DFT results

Within r2SCAN shifted to the HSE06 gap + spin-orbit coupling, Pb4SeBr6 in Imm2, No. 44 is found to have a refractive index at 589 nm (along a) of 2.93, a refractive index at 589 nm (along b) of 2.84 and a refractive index at 589 nm (along c) of 2.88.
Within r2SCAN shifted to the HSE06 gap, CuP2TeO8 in P21/m is found to have a refractive index at 589 nm (at 34° from a) of 1.71, a refractive index at 589 nm (at 47° from c) of 1.87 and a refractive index at 589 nm (at 4° from b) of 1.90.
Within r2SCAN+rVV10 shifted to the HSE06 gap, Rb3Y3HfS8 in R-3m, No. 166 is found to have a refractive index at 589 nm (across c) of 2.34 and a refractive index at 589 nm (along c) of 2.18.
Within r2SCAN shifted to the HSE06 gap, K4Y3BiO8 in R-3m, No. 166 is found to have a refractive index at 589 nm (across c) of 2.01 and a refractive index at 589 nm (along c) of 1.91.
Within r2SCAN+U shifted to the HSE06 gap, SrMg14NiO16 in Pmmm, No. 47 is found to have a refractive index at 589 nm (along a) of 1.77, a refractive index at 589 nm (along b) of 1.75 and a refractive index at 589 nm (along c) of 1.74.
Within r2SCAN+rVV10 shifted to the HSE06 gap, ScNpCl6 in C2/m, No. 12 is found to have a refractive index at 589 nm (along b) of 1.82, a refractive index at 589 nm (at 25° from c) of 1.93 and a refractive index at 589 nm (at 41° from a) of 2.00.
VMoO5 in P1, No. 1 was studied in r2SCAN+U+rVV10 shifted to the HSE06 gap, where its refractive index at 589 nm (at 43° from a) equals 2.41, its refractive index at 589 nm (at 46° from c) equals 2.48 and its refractive index at 589 nm (at 20° from b) equals 3.23.
Within r2SCAN+U shifted to the HSE06 gap, CaMn(SeO4)2 in I-4m2, No. 119 is found to have a refractive index at 589 nm (across c) of 1.77 and a refractive index at 589 nm (along c) of 1.86.
Within r2SCAN+rVV10 shifted to the HSE06 gap, Rb2NaPaSe4 in P2/m, No. 10 is found to have a refractive index at 589 nm (at 49° from c) of 2.23, a refractive index at 589 nm (along b) of 2.53 and a refractive index at 589 nm (at 32° from a) of 2.55.
Within r2SCAN+U+rVV10 shifted to the HSE06 gap, CrTa2F12 in P-1, No. 2 is found to have a refractive index at 589 nm (at 9° from c) of 1.56, a refractive index at 589 nm (at 24° from b) of 1.57 and a refractive index at 589 nm (at 42° from a) of 1.58.
Within r2SCAN+U shifted to the HSE06 gap, NaMgTiCl6 in C2/c, No. 15 is found to have a refractive index at 589 nm (at 17° from c) of 1.76, a refractive index at 589 nm (at 17° from a) of 1.79 and a refractive index at 589 nm (along b) of 1.81.
Within r2SCAN+rVV10 shifted to the HSE06 gap, C28H20CoN8O12 in C2, No. 5 is found to have a refractive index at 589 nm (at 45° from a) of 1.61, a refractive index at 589 nm (along b) of 1.81 and a refractive index at 589 nm (at 30° from c) of 1.87.
Within r2SCAN+rVV10 shifted to the HSE06 gap, TlHfSe2F in P2_1/m, No. 11 is found to have a refractive index at 589 nm (perpendicular to the bc plane) of 2.54, a refractive index at 589 nm (along c) of 3.05 and a refractive index at 589 nm (along b) of 3.54.
Within r2SCAN+rVV10 shifted to the HSE06 gap, KNaHg2Br6 in R-3 is found to have a refractive index at 589 nm (across c) of 2.02 and a refractive index at 589 nm (along c) of 1.70.
Within r2SCAN shifted to the HSE06 gap, CaZnGe2N4 in I-4, No. 82 is found to have a refractive index at 589 nm (across c) of 2.36 and a refractive index at 589 nm (along c) of 2.32.
(C4H6O6)(C4H4N2) in P1, No. 1 was studied in r2SCAN+rVV10 shifted to the HSE06 gap, where its refractive index at 589 nm (at 47° from a) equals 1.49, its refractive index at 589 nm (at 41° from c) equals 1.73 and its refractive index at 589 nm (at 37° from b) equals 1.79.
Within r2SCAN shifted to the HSE06 gap, alpha-NaN3 is found to have a refractive index at 589 nm (along b) of 1.40, a refractive index at 589 nm (at 16° from a) of 1.40 and a refractive index at 589 nm (at 32° from c) of 2.33. Experimentally, NaN3 (R-3m) has a refractive index of 1.38 (in the basal plane).
Within r2SCAN+rVV10 shifted to the HSE06 gap, Ba2TeS in P4/mmm is found to have a refractive index at 589 nm (across c) of 2.41 and a refractive index at 589 nm (along c) of 2.38.
FeAl4O7 in Cmcm, No. 63 was studied in r2SCAN+U shifted to the HSE06 gap, where its refractive index at 589 nm (along a) equals 1.71, its refractive index at 589 nm (along b) equals 1.69 and its refractive index at 589 nm (along c) equals 1.70.
C9H12BNO4 in P2_1, No. 4 was studied in r2SCAN+rVV10 shifted to the HSE06 gap, where its refractive index at 589 nm (along b) equals 1.65, its refractive index at 589 nm (nearly perpendicular to the bc plane) equals 1.81 and its refractive index at 589 nm (at 9° from c) equals 1.91.
CaV2O4 in P1, No. 1 was studied in r2SCAN+U shifted to the HSE06 gap, where its refractive index at 589 nm (at 42° from c) equals 2.10, its refractive index at 589 nm (at 46° from b) equals 2.15 and its refractive index at 589 nm (at 59° from a) equals 2.19.
Within r2SCAN+rVV10 shifted to the HSE06 gap, TlNpSnCl6 in P-31c, No. 163 is found to have a refractive index at 589 nm (across c) of 1.89 and a refractive index at 589 nm (along c) of 1.83.
Na2SiAs2 in Ibam, No. 72 was studied in r2SCAN shifted to the HSE06 gap, where its refractive index at 589 nm (along a) equals 3.04, its refractive index at 589 nm (along b) equals 3.06 and its refractive index at 589 nm (along c) equals 3.58.
Within r2SCAN+rVV10 shifted to the HSE06 gap, CsPmMgTe3 in P2_1/m, No. 11 is found to have a refractive index at 589 nm (at 31° from c) of 2.46, a refractive index at 589 nm (at 50° from a) of 2.67 and a refractive index at 589 nm (along b) of 2.71.